Simulation summary

When gaseous PdCp2⁻ (doublet, rearranged, anion of: bis(cyclopentadienyl)palladium) is calculated with ωB97X-D3(BJ), the minimum internuclear distance r_min(Pd–C) is 2.227 angstrom.